DFT results

RbLiGa2S4 [I-4, No. 82] (under biaxial strain of +1% in the (100) plane) was studied in PET-OMAD-S (machine-learned potential), where its strain energy per atom equals 0.759 meV per atom and its average in-plane stress (σ_xx + σ_yy)/2 (tensile > 0) equals 0.501 GPa.
Within SevenNet-l3i5 (machine-learned potential), AlGa2PAs2 [I-4m2, No. 119] (uniaxial strain ε = +3% along [100]) is found to have a strain energy per atom of 5.654 meV per atom and a uniaxial stress (+ tensile, − compressive) of 2.699 GPa.
Within optPBE-vdW, MgCd3SeTe3 [Pmm2, No. 25] (uniaxial strain ε = +1% along [010]) is found to have a strain energy per atom of 0.358 meV per atom and a uniaxial stress (+ tensile, − compressive) of 0.366 GPa.
Within DFT (r2SCAN), Ga5AlN6 [Cmmm, No. 65] (under biaxial strain of +2% in the (001) plane) is found to have a strain energy per atom of 8.047 meV per atom and an average in-plane stress (σ_xx + σ_yy)/2 (tensile > 0) of 6.675 GPa.
Mn2OsSi [Pmmm, No. 47] (under biaxial strain of -1.2% in the (100) plane) was studied in MACE-MPA-0 (machine-learned potential), where its strain energy per atom equals 3.049 meV per atom and its average in-plane stress (σ_xx + σ_yy)/2 (tensile > 0) equals -3.240 GPa.
SrCa3S4 [P4/mmm, No. 123] (uniaxial strain ε = +0.75% along [110]) was studied in DFT (PBEsol), where its strain energy per atom equals 0.507 meV per atom and its uniaxial stress (+ tensile, − compressive) equals 0.909 GPa.
AcSCl [F-43m, No. 216] (under biaxial strain of -0.5% in the (111) plane) was studied in BEEF-vdW, where its strain energy per atom equals 0.356 meV per atom and its average in-plane stress (σ_xx + σ_yy)/2 (tensile > 0) equals -0.328 GPa.
CsPbBr3 [R-3c, No. 167] (under biaxial strain of +3% in the (0001) plane) was studied in DFT (PBEsol), where its strain energy per atom equals 6.486 meV per atom and its average in-plane stress (σ_xx + σ_yy)/2 (tensile > 0) equals 0.892 GPa.
In4Al2NSbAs4 [Pm, No. 6] (uniaxial strain ε = +0.5% along [100]) was studied in DFT (PBEsol), where its strain energy per atom equals 0.152 meV per atom and its uniaxial stress (+ tensile, − compressive) equals 0.391 GPa.
Within PET-MAD-S 1.6 (machine-learned potential), InCdGaF6 [P312, No. 149] (+3.6% biaxial strain in (0001), no Poisson relaxation) is found to have a strain energy per atom of 16.61 meV per atom and an average in-plane stress (σ_xx + σ_yy)/2 (tensile > 0) of 4.041 GPa.
Pb6CdSTe6 [R3m, No. 160] (under biaxial strain of +0.75% in the (0001) plane) was studied in DFT (r2SCAN), where its strain energy per atom equals 0.750 meV per atom and its average in-plane stress (σ_xx + σ_yy)/2 (tensile > 0) equals 0.488 GPa.
In4GaP2Sb3 [R3m, No. 160] (under biaxial strain of +2.4% in the (0001) plane) was studied in N12, where its strain energy per atom equals 10.50 meV per atom and its average in-plane stress (σ_xx + σ_yy)/2 (tensile > 0) equals 2.345 GPa.
Within DFT (PBEsol), SiO2 [P21/c, No. 14] (under biaxial strain of -0.75% in the (100) plane) is found to have a strain energy per atom of -1.400 meV per atom and an average in-plane stress (σ_xx + σ_yy)/2 (tensile > 0) of -0.352 GPa.
Within optPBE-vdW, GaAl2As3 [I-4m2, No. 119] (uniaxial strain ε = +2% along [001]) is found to have a strain energy per atom of 2.130 meV per atom and a uniaxial stress (+ tensile, − compressive) of 1.493 GPa.
MnAl [Pm-3m, No. 221] (under biaxial strain of +1.6% in the (110) plane) was studied in MACE-MPA-0 (machine-learned potential), where its strain energy per atom equals 4.698 meV per atom and its average in-plane stress (σ_xx + σ_yy)/2 (tensile > 0) equals 3.456 GPa.
Within DFT (r2SCAN), beta-BeO (uniaxial strain ε = +1% along [110]) is found to have a strain energy per atom of 0.793 meV per atom and a uniaxial stress (+ tensile, − compressive) of 3.578 GPa.
KHS [P21/m, No. 11] (under biaxial strain of +1.2% in the (001) plane) was studied in DFT (r2SCAN), where its strain energy per atom equals 0.812 meV per atom and its average in-plane stress (σ_xx + σ_yy)/2 (tensile > 0) equals 0.454 GPa.
Within PET-OMAD-S (machine-learned potential), ZrSi2C3 [Imm2] (-1.5% uniaxial strain along [010]) is found to have a strain energy per atom of 2.734 meV per atom and a uniaxial stress (+ tensile, − compressive) of -4.075 GPa.
Within DFT (PBEsol), MgZnO2 [P4/nmm, No. 129] (-3% biaxial strain in (001), no Poisson relaxation) is found to have a strain energy per atom of 25.47 meV per atom and an average in-plane stress (σ_xx + σ_yy)/2 (tensile > 0) of -14.42 GPa.
Within DFT (LDA), Sn6Si3Ge [R3m, No. 160] (uniaxial strain ε = +1% along [11-20]) is found to have a strain energy per atom of 0.645 meV per atom and a uniaxial stress (+ tensile, − compressive) of 0.837 GPa.
Within MACE-MPA-0+D3(BJ) (machine-learned potential), CaMgVI6 [P312, No. 149] (+2% biaxial strain in (0001), no Poisson relaxation) is found to have a strain energy per atom of 4.764 meV per atom and an average in-plane stress (σ_xx + σ_yy)/2 (tensile > 0) of 1.004 GPa.
Rb2HgGeSe4 [I-42m, No. 121] (under biaxial strain of -0.5% in the (100) plane) was studied in DFT (PBEsol), where its strain energy per atom equals 0.248 meV per atom and its average in-plane stress (σ_xx + σ_yy)/2 (tensile > 0) equals -0.277 GPa.
β-Ga2O3 [C2/m] (+3% biaxial strain in the (010) plane) was studied in DFT (PBEsol), where its strain energy per atom equals 19.76 meV per atom and its average in-plane stress (σ_xx + σ_yy)/2 (tensile > 0) equals 9.643 GPa.
Within DFT (LDA), NbRhGe [F-43m, No. 216] (uniaxially strained by +1.5% along [110], zero transverse strain) is found to have a strain energy per atom of 3.566 meV per atom and a uniaxial stress (+ tensile, − compressive) of 4.609 GPa.